thortveitite-type In2Ge2O7 in C2/m by DFT-HSE06 → calculated direct gap Eg,dir 3.888 eV; vs observed: band gap 4.43 eV
Bi2O2S in P-3m1, biaxially strained by -2% in the (0001) plane by DD-r2SCANH → calculated direct gap Eg,dir 2.940 eV